Simulation summary

Seᵢ in sphalerite zinc selenide (total spin moment of 1 μB in the +1 charge state and 0 μB in the 0 charge state) was studied in HSE06 (remark: from an extrapolated curve; such barriers missed their lab check, and real ones can be far lower), where its classical hole capture barrier at charge 0 from the configuration coordinate diagram equals 0.01 eV. the reaction Ru(acac)2(CO)2(g) + Al(CH3)3(g) → RuAl(s) + 9/4 CHCCCH(g) + 6 CO(g) + 37/4 H2(g) (acac: acetylacetonate) was studied in optB88-vdW//rev-vdW-DF2 (remark: this method missed its lab check, putting depositions too far uphill), where its reaction energy (electronic) equals 18.49 eV, its reaction Gibbs energy at 200 °C with all gaseous species at partial pressures of 1 bar equals 5.96 eV, its reaction Gibbs energy at 300 °C with all gaseous species at partial pressures of 1 bar equals 3.84 eV and its reaction Gibbs energy at 400 °C with all gaseous species at partial pressures of 1 bar equals 1.71 eV. A Ga atom (bonded to 5 O; 3.79 Å from the defect) at an O vacancy holding one H (charge -1; as H on metal; the missing O was bonded to 1 In and 2 Ga; nearest metals Ga at 1.6 Å, Ga at 2.0 Å, In at 2.2 Å, Ga at 3.3 Å and Ga at 3.3 Å) in a-InGaO (In:Ga = 1:5) was studied in LAK on r2SCAN geometries (remark: such values missed their lab check; a learned potential made the glass; metals trap two of the electrons, and in HSE06 such forms are almost never as stable as charge +1), where its NQCC C_Q for Ga-71 equals 16.8 MHz. Within r2SCAN on HSE06 geometries, N on C's site next to O on C's site in C [Fd-3m] (charge 0, spin 1/2, about Cs symmetry, nucleus: C with 4 C at 1.47 to 1.55 Å, 1.47 Å from the atom with the most spin, mean of 2 alike) is found to have a spin density integrated over the atom's Voronoi cell of -0.008 electrons. A primary knock-on indium atom in InP (indium phosphide) [F4̄3m] ([-1 -0.72 0.65] recoil in a 144-atom cell at 0 K, 4-fold P coordination, launched 11° from the vector to a bonded neighbour, initial line of flight passing 0.5 Å from the P atom 2.5 Å ahead) was studied in r2SCAN molecular dynamics (remark: not checked against measurements), where its stored defect energy after relaxation (17.2 eV PKA) equals 6.05 eV. Within ωB97M-V/SMD//B3LYP-D4 with 12 explicit outer waters, the complex-formation equilibrium Y(C₆H₄O₂)(H₂O)₆⁺ + C₆H₄O₂²⁻ = Y(C₆H₄O₂)₂(H₂O)₄⁻ + 2 H₂O in aqueous medium (ligand, in any protonation state: catecholate) (remark: this method missed its lab check; the method's mean absolute error on like measurements is 2.5 log units) is found to have a log10 of the association constant at 25 °C of 7.9 and a standard-state reaction Gibbs free energy (25 °C) of -44.8 kJ/mol. The step along [1-10] on the (110) surface of MoSi2 (C11b structure, unreconstructed, one layer high, from the vicinal (3 3 -2) surface with terraces 11.7 Å wide, lowest-energy edge termination in PBEsol at midway chemical potentials, whose least coordinated atom is Si with 5 neighbours, with 1 more Si atom per period than the crystal and its terraces would have) was studied in LDA on rescaled PBEsol geometries (remark: such dipoles came out smaller than the few measured ones), where its dipole moment per step-edge period μ_step (positive for a work function decrease) equals -0.081 D. An O atom (bonded to 3 Ga; 2.82 Å from the defect) at an O vacancy holding one H (charge +1; as H on metal; the missing O was bonded to 3 Ga; nearest metals Ga at 1.7 Å, Ga at 2.1 Å, Ga at 2.3 Å, Ga at 3.3 Å and Ga at 3.3 Å) in amorphous Ga2O3 was studied in r2SCAN (remark: such values missed their lab check; a learned potential made the glass), where its ¹⁷O quadrupolar coupling constant C_Q equals 6.12 MHz and its quadrupolar asymmetry parameter ηQ equals 0.46. The reaction Ga-O + CH3OH → Ga-OCH3 + H-O of one molecule with one Ga-O bond in InGaZnO₄ in the amorphous state (for one 1.84 Å Ga–O bond chosen for its low-energy transition state, attacked Ga coordinated by 4 O, leaving O by 3 Ga, Ga–O–Ga angles 114° and 152° to that bond) was studied in r2SCAN on r2SCAN+rVV10 geometries (remark: not checked against measurements; a learned potential made the glass; the search is unsure in glasses with a metal), where its pre-reactive complex energy relative to the separated reactants (free molecule and empty glass) equals 0.92 eV. Within RPBE//r2SCAN+rVV10, the reaction Hf* + 4 F* + 2 Hhfac(g) → Hf vacancy + HfF2(hfac)2(g) + 2 HF(g) at a top Hf atom (originally bonded to 6 F; already out on the surface, 6.3 Å from its lattice site) on surface-fluorinated monoclinic HfO₂(1̄11) (F coverage: 18.3 atoms/nm²) (with surface reconstruction, 1.31 nm² surface cell) (remark: r2SCAN+rVV10 missed its lab check on which materials etch; the surface has many rebuilt forms, and lower ones may exist; the surface is metastable, as it has a lower form) is found to have an overall reaction energy per removed atom of 1.23 eV. Tiᵢ in Si₂CN₄ (silicon carbodiimide nitride) [Aea2] (using elemental reference phases for the atomic chemical potentials) was studied in HSE06 (remark: a lower state may be missing; a hybrid suits this metal reservoir poorly; not checked against measurements), where its defect formation energy ΔHD,q (q = -1, EF = EV) equals 4.57 eV, its defect formation energy ΔHD,q (q = -2, EF = EV) equals 8.67 eV and its defect formation energy ΔHD,q (q = -3, EF = EV) equals 14.37 eV. the reaction CH2CHCH2* → CH2CHCH* + H* on N/Ti-terminated TiN(100) was studied in harmonic transition-state theory on RPBE//rev-vdW-DF2, where its log10(k1/s⁻¹), forward step, T = 200 °C equals -6.5, its log10(k1/s⁻¹), forward step, T = 300 °C equals -3.2, its log10(k1/s⁻¹), forward step, T = 400 °C equals -0.8 and its lg(k_rev/s⁻¹) at 300 °C, site-normalised, unit coverages equals 8.4. a bilayer of MoSiGeN4 (N-Si-N-Mo-N-Ge-N from the bottom) in AbBcBbA AcCbCcA stacking (stacking written from the bottom layer up, anion sites capitalized) was studied in rev-vdW-DF2 (remark: not checked against measurements), where its ΔE relative to AbBcBbA BaAcAaB stacking equals 77.14 meV per unit cell, its distance from the top atomic plane of the lower layer to the bottom atomic plane of the upper layer equals 3.443 Å and its out-of-plane potential difference (top minus bottom, in vacuum) equals -1044.6 mV. Within r2SCAN, a Zn atom (bonded to 4 O; 3.55 Å from the defect) at an O vacancy holding one H (charge +1; as H on metal; the missing O was bonded to 4 Zn; nearest metals Zn at 1.6 Å, Zn at 2.0 Å, Zn at 2.1 Å, Zn at 2.9 Å and Zn at 3.5 Å) in a-GaZnO (Ga:Zn = 1:5) (remark: not checked against measurements; a learned potential made the glass; without the cell's charged background, about 0.2 eV higher per unit of positive charge; with the core hole its sign may differ) is found to have a Zn 1s binding energy shift in the initial-state approximation, relative to the Zn mean in the pristine film of -0.23 eV and a Zn 1s binding energy shift without final-state effects, relative to the same atom in the absence of the defect of -0.02 eV. an O vacancy with added H near the interface of amorphous HfO2 on amorphous SiO2 (2.7 Å into the amorphous HfO2 from interface 1) was studied in HSE06 (remark: one site in one model), where its total spin moment in charge state -1 equals 0.00 μ_B, its closest-neighbor bond length of the H atom, to Hf, charge state -1 equals 2.047 Å and its net atomic charge on the H atom from IAO population analysis, charge state -1 equals -0.34 e. the gas-phase formation of RhF₄I₂ and HF from RhF₅I and HI by protonolysis was studied in PBE0-D3(BJ)//ωB97X-D3(BJ) (remark: the same calculation in ωB97M-V missed its lab check on activation energies; spin-contaminated; a ground state's spin is unsure; a far lower saddle may exist), where its Δ‡H at 298 K (quartet path, vs. separated reactants) equals -85.3 kJ/mol.